DFT results

| Compound | Symmetry | Method | Density [g/cm³] | Mean distance to the nearest neighbour [Å] | Lattice constant a [Å] | Lattice constant c [Å] | Mean distance from the Zr site to its 14 nearest neighbours [Å] |
|---|---|---|---|---|---|---|---|
| Zr$_2$TiRh$_3$ | P4/mmm | r2SCAN | 9.002 | 2.740 | 3.074 | 10.53 | 3.027 |